We ran r²SCAN on an O vacancy with added H and F near the interface of nitrided SiO2 on the polar faces of 4H-SiC (0.9 Å into the amorphous SiO2 from interface 1, the Si face, (0001), of 4H-SiC against nitrided SiO2) (remark: one site in one model; shallow levels aren't counted) and found that its stable charge state q at EF = EV (4H-SiC) is 2 e and its lowest-formation-energy charge state at the 4H-SiC conduction band minimum is 0.00 e.